- V3Cu(100) slab (#65), 9.2 Å film: optB88-vdW (remark: doubtful: it includes the strain energy of another functional's geometry) surface energy 2.6 J/m²
- BaPt2GeBi (P21/m), (010) surface, 4.7 Å film: HISS+SOC (remark: doubtful: it includes the strain energy of another functional's geometry) surface energy 0.6 J/m²
- Fe2Co3Pd3 (P3m1), (11-20) surface, 4.0 Å film: SevenNet-0 (machine-learned potential) surface energy 1.7 J/m²
- LaZnSi(100) slab (#119), 6.3 Å film: HISS+SOC (remark: doubtful: it includes the strain energy of another functional's geometry) surface energy 1.4 J/m²